First-principles data

At the r²SCAN level, cubic Hg₃CdTe₄ (P4̄3m) (remark: without LO-TO splitting) shows a maximum zone-center phonon frequency (no LO-TO splitting) of 140 1/cm.
According to r²SCAN, Mg2TaAlB8 (P6/mmm) has an a of 3.034 Å, a unit cell dimension c of 13.75 Å, a crystallographic density Dx of 5.197 g/cm^3 and an average distance from each atom to its closest neighbor of 1.983 Å.